Simulation summary

Calculations on SrRuS3 in Pnma with PBEsol yield a total magnetic moment per atom of 0.12 μB/atom.

Calculations on BaCo6As2 in P4/mmm, no. 123 (+2.4% isotropic strain within the (001) plane) with LDA yield a total magnetic moment per atom of 0.73 μB/atom.

Calculations on Mg5Co6Al in Immm, no. 71 with PBEsol yield a total magnetic moment per atom of 0.27 μB/atom.

With LDA, we obtain for IrAl2BiO8 in Cmmm, no. 65 (fixed IrIn2BiO8 cell) a total magnetic moment per atom of 0.10 μB/atom.

Calculations on VS in P63mc with vdW-DF-cx yield a total magnetic moment per atom of 1.46 μB/atom.

With EV93, we obtain for TaCrIr6 in P4/mmm, no. 123 a total magnetic moment per atom of 0.18 μB/atom.

With HSE06, we obtain for Co4AgCu in Amm2, no. 38 a total magnetic moment per atom of 1.33 μB/atom.

With PBEsol, we obtain for CoPtO4 in I41md, no. 109 (ferromagnetic order) a total magnetic moment per atom of 0.25 μB/atom.

With vdW-DF2, we obtain for Sc3Zr3MnSb2 in P-62m, no. 189 (at 1 GPa) (remark: doubtful: the result may owe much to the strain of another method's geometry) a total magnetic moment per atom of 0.00 μB/atom.

Calculations on Co3Ni in R-3m, no. 166 (+1.5% isotropic strain within the (0001) plane) with LDA+SOC yield a total magnetic moment per atom of 1.33 μB/atom.

With PBEsol, we obtain for NiCo2HfO6 in R3, no. 146 (+2.4% isotropic strain within the (0001) plane) (remark: doubtful) a total magnetic moment per atom of 0.20 μB/atom.

Calculations on ZrNbMn2 in I41/amd, no. 141 (ferromagnetic order) with PBEsol yield a total magnetic moment per atom of 0.09 μB/atom.

With PBEsol, we obtain for Cd2FeHgTe4 in Pmm2, no. 25 (+1.5% strain applied along the [010] axis) a total magnetic moment per atom of 0.00 μB/atom.

With PBEsol+SOC, we obtain for CoAgAl in P3m1, no. 156 a total magnetic moment per atom of 0.51 μB/atom.

With PBEsol, we obtain for W3VCrN5 in R3m, no. 160 (at 3 GPa) (remark: not the ground state) a total magnetic moment per atom of 0.28 μB/atom.

Calculations on FeAg2ZnO4 in P2/m (spins up-up-down) with AM05 yield a total magnetic moment per atom of 0.08 μB/atom.